Simulation summary

AlNb3O6 (P63/mcm) | r2SCAN | volume: 11 Å3/atom
KNbV2O8 (P-3m1, #164) | r2SCAN+rVV10 | net magnetic moment μ: 0.0 μ_B/atom
EuHfS3 (Pnma) | r2SCAN | formation enthalpy: -2.1 eV per atom
(SBrF2)(BF4) (P21/m) | r2SCAN+D4 | formation enthalpy: -2.1 eV per atom